Formula	Case	Functional	Remark	Energy of the saddle point relative to the starting site (without zero-point energy) [eV]
N diffusion into the Si-terminated (112) surface of tetragonal MoSi2	1.2 N nm⁻², initial state: lowest-energy site ≤ 2.15 Å deep, final state: lowest-energy site 2.15–4.3 Å deep	RPBE on rescaled rev-vdW-DF2 geometries	not checked against measurements; not the effective barrier, as the route passes a lower minimum that would trap the atom	1.29
inward migration of atomic oxygen at the (111) surface of iridium	θ_O = 15.5 nm⁻² (9 atoms/cell), least-bound atom, IS: lowest subsurface minimum at depth ≤ 2.15 Å, FS: lowest minimum at depth 2.15–4.3 Å, rest of the adlayer still adsorbed	r2SCAN+rVV10 on rescaled rev-vdW-DF2 geometries	not checked against measurements; metastable, as a structure with a displaced host atom lies lower; a lower route may have been missed; the saddle leads to a state with a displaced host atom; not the effective barrier, as the route passes a lower minimum that would trap the atom	3.35